With PBE, we obtain for a neutral Al monovacancy (V_Al) in Hf5Al2C3 (R-3m) (supercell size: 30 atoms) an average outward movement of the atoms coordinating the defect site of 0.000 Å and a maximum displacement of a host atom from its unrelaxed position of 0.051 Å.
With HSE06@PBE, we obtain for the Li6TeO6 (10-11) surface (R-3) (5.0 Å thick film) a computed band gap of 4.30 eV.
With PBE, we obtain for cubic SrSnO3 (Pm-3m) a cell parameter a of 4.113 Å.
Calculations on the (110) surface of Fe4CoPt5 (P4/mmm) (3.8 Å film) with PBEsol yield a surface energy σ of 2.48 J m⁻².
With PBE+D3(BJ), we obtain for the CdHgBe2S4 (11-20) surface (P3m1) (5.6 Å thick film) (remark: doubtful: it includes the strain energy of another functional's geometry) a surface energy σ of 0.50 J m⁻².
With r2SCAN, we obtain for a neutral C monovacancy (V_C) (site 2 of 2) in Ta6C2N (P312) (supercell size: 27 atoms) an average outward movement of the atoms coordinating the defect site of 0.011 Å and a maximum displacement of a host atom from its unrelaxed position of 0.035 Å.
Calculations on a neutral Mo monovacancy (V_Mo) in NbMoS2Se2 (P-6m2) (supercell size: 24 atoms) with r²SCAN+D3(BJ) yield an average outward movement of the atoms coordinating the defect site of 0.004 Å and a maximum displacement of a host atom from its unrelaxed position of 0.050 Å.
Calculations on InGaAl2P3N (Pm) with PBE yield a mixing energy relative to InGaAl2N4 and InGaAl2P4 in the Pm structure of 113.7 meV atom⁻¹.